## Ca2IrMg3 (P63/mmc)
r²SCAN results
ω_p: 3.37 eV
root-mean-square Fermi velocity: 3.79 ×10⁵ m/s
ρ_0λ product: 17.5 ×10⁻¹⁶ Ω m²
lowest Drude plasma frequency: 3.37 eV
maximum Drude plasma frequency: 3.38 eV
ρ_0λ along the best axis: 17.1 ×10⁻¹⁶ Ω m²